{"compound": "Sc4ZnPt7", "space_group": "P1", "system": "close pair", "method": "HSE06 hybrid DFT", "density of states N(E) averaged over approximately EF ± 0.4 eV [states/eV per atom]": 0.243}
{"compound": "RhPtPd6", "space_group": "#123", "system": "neutral missing palladium atom (next to 8 Pd and 4 Pt), 32-atom cell, chemical potentials of the pure elements", "method": "TM", "remark": "doubtful: it includes the strain energy of another functional's geometry", "defect formation enthalpy ΔHf [eV]": 1.8}
{"compound": "NbAu2", "space_group": "P6/mmm", "system": "Re substituting for Au, 8.33% Re", "method": "r2SCAN+D3(BJ)-ATM", "density of states N(E) averaged over approximately EF ± 0.4 eV [states/eV per atom]": 0.510}
{"compound": "HfTaSi", "space_group": "I4/mmm", "method": "DFT (PBEsol)", "density of states N(E) averaged over approximately EF ± 0.2 eV [states/eV per atom]": 0.432, "shear modulus (VRH average) [GPa]": 66.78, "E_VRH [GPa]": 177.6, "single-crystal elastic constant C11 [GPa]": 215.4, "single-crystal elastic constant C12 [GPa]": 195.0, "single-crystal elastic constant C13 [GPa]": 95.70}
{"compound": "Ba2SrB2O6", "space_group": "#12", "system": "neutral missing boron atom, 33-atom cell, chemical potentials of the pure elements", "method": "AM05", "remark": "doubtful: it includes the strain energy of another functional's geometry", "defect formation enthalpy ΔHf [eV]": 10.6}
{"compound": "Ca4Co4BC3", "space_group": "I4mm", "method": "r2SCAN meta-GGA", "atomic volume [Å^3/atom]": 16}
{"compound": "potassium metatantalate", "space_group": "#12", "system": "neutral missing potassium atom, simulation box of 30 atoms", "method": "DFT (PBEsol)", "net magnetic moment of the simulation cell (spin only) [μB]": 1, "largest local magnetic moment (spin contribution) [μB]": 0.146}
{"compound": "TaCr2", "space_group": "Fd-3m", "system": "Mo substituting for Ta, 25% Mo", "method": "OFR2", "density of states N(E) averaged over approximately EF ± 0.4 eV [states/eV per atom]": 1.137}
{"compound": "Al5NAs3Sb", "space_group": "#1", "system": "bismuth-on-antimony substitution, 1 out of 4", "method": "MACE-MPA-0 (machine-learned potential)", "substitution energy [eV]": 0.6}
{"compound": "NaLi2AgIn2Ga2S8", "space_group": "C2", "method": "DFT (PBEsol)", "atomic volume [Å^3/atom]": 23}
{"compound": "(110)-oriented NbVMn2 surface", "space_group": "#123", "system": "slab thickness = 8.3 Å", "method": "DFT-LDA", "density of states N(E) averaged over approximately EF ± 0.2 eV [states/eV per atom]": 0.908, "spin polarization near the Fermi level [%]": -8.53, "largest local magnetic moment (spin contribution) [μB]": 0.799}
{"compound": "(10-11)-oriented Ni2Se3 surface", "space_group": "#167", "system": "slab thickness = 10.0 Å", "method": "HISS", "calculated electronic band gap [eV]": 0.0}
{"compound": "Lu4PdPt3Si4", "space_group": "#5", "method": "PET-MAD-S 1.6 (machine-learned potential)", "formation enthalpy [eV/atom]": -1.1}
{"compound": "Tl2MnSnCl6", "space_group": "R-3", "system": "(11-20) surface, 14.8 Å film", "method": "HSE12", "remark": "not the ground state", "valence band maximum below the vacuum level [eV]": 6.7}
{"compound": "scheelite lutetium vanadate", "system": "strontium-on-lutetium substitution, 1 out of 4", "method": "r2SCAN meta-GGA", "cell parameter a [angstrom]": 5.025, "length of lattice vector c [angstrom]": 11.25, "mean dopant-site bond length (CN = 8) [angstrom]": 2.497, "change in average atomic volume [%]": 4.680}
{"compound": "HfTiSi", "space_group": "#62", "method": "DFT (PBEsol)", "lowest q = 0 optical phonon frequency ν_opt (minus sign if imaginary) [1/cm]": 95.43}
{"compound": "Ca2LaPt2", "space_group": "#139", "method": "WC", "calculated electronic band gap [eV]": 0.0}
{"compound": "Sr4NiPd3Se8", "space_group": "#12", "method": "SevenNet-0 (machine-learned potential)", "transverse wave speed cT in a polycrystalline solid [km/s]": 1.583, "Debye characteristic temperature from elastic data [K]": 178.1}
{"compound": "Ba6Pt2Au", "space_group": "P-31m", "system": "neutral Pt vacancy, 27-atom cell", "method": "r2SCAN meta-GGA", "density of states N(E) averaged over approximately EF ± 0.4 eV [states/eV per atom]": 0.743}
{"compound": "SrMgPd2Hg", "space_group": "#22", "method": "r2SCAN meta-GGA", "atomic volume [Å^3/atom]": 22}
{"compound": "YSc5InN7", "space_group": "#160", "system": "lead-on-scandium substitution (site 2 of 5), 1 out of 15", "method": "r2SCAN+rVV10", "remark": "doubtful: it includes the strain energy of another functional's geometry", "substitution energy [eV]": 7.4}
{"compound": "TbHO2", "space_group": "P21/m", "method": "PBEsol+SOC", "total magnetic moment per atom [μ_B/atom]": 1.5}
{"compound": "MgAg2Cu", "space_group": "#119", "method": "PET-OMat-S (machine-learned potential)", "formation enthalpy [eV/atom]": -0.1}
{"compound": "(100)-oriented SrCaAg surface", "space_group": "#107", "system": "slab thickness = 3.8 Å", "method": "DFT (PBEsol)", "surface energy [J m⁻²]": 0.7}
{"compound": "W3Mo3RuIr", "space_group": "R3", "system": "neutral Ir vacancy, 32-atom cell", "method": "r2SCAN meta-GGA", "mean radial shift ⟨Δr⟩ of the defect's first neighbours (negative if inward) [angstrom]": -0.076, "greatest distance moved by any host atom [angstrom]": 0.099}
{"compound": "SnGe", "space_group": "R3m", "system": "neutral Ge vacancy (site 1 of 7), 42-atom cell, Sn-rich", "method": "r2SCAN meta-GGA", "defect formation enthalpy ΔHf [eV]": 2.2}
{"compound": "(11-20)-oriented Hf4C2SiGe surface", "space_group": "#187", "system": "slab thickness = 8.1 Å", "method": "MACE-MPA-0 (machine-learned potential)", "surface energy [J m⁻²]": 2.0}
{"compound": "(100)-oriented Y5SiSe5 surface", "space_group": "#12", "system": "slab thickness = 18.2 Å", "method": "r2SCAN+SOC", "density of states N(E) averaged over approximately EF ± 0.2 eV [states/eV per atom]": 0.299}
{"compound": "V2SeS", "space_group": "Pmc21", "method": "DFT (PBEsol)", "density of states N(E) averaged over approximately EF ± 0.4 eV [states/eV per atom]": 0.899, "mixing energy relative to VS and VSe in the Pnma structure [meV atom⁻¹]": 34.22}
{"compound": "D019 WCo3", "space_group": "P63/mmc", "system": "Sr substituting for W, 1 in 6", "method": "DFT (PBEsol)", "density of states N(E) averaged over approximately EF ± 0.4 eV [states/eV per atom]": 1.063, "net magnetic moment of the simulation cell (spin only) [μB]": 0.001, "largest local magnetic moment (spin contribution) [μB]": 0.000, "spin polarization near the Fermi level [%]": -0.36}
{"compound": "Ca3Zn3Cd", "space_group": "#44", "method": "DFT (PBEsol)", "density of states N(E) averaged over approximately EF ± 0.4 eV [states/eV per atom]": 0.685, "shear modulus (VRH average) [GPa]": 17.43, "E_VRH [GPa]": 45.23, "highest Gamma-point phonon wavenumber of the calculated cell [1/cm]": 186.4, "mixing energy relative to Ca3Zn4 and Ca3Cd4 in the Immm structure [meV atom⁻¹]": 19.04, "Poisson's ratio (Voigt–Reuss–Hill average)": 0.297}
{"compound": "Nb3WAl2C2", "space_group": "#156", "system": "silicon-on-carbon substitution (next to 6 Nb), 1 out of 8", "method": "rev-vdW-DF2", "density of states N(E) averaged over approximately EF ± 0.4 eV [states/eV per atom]": 0.406}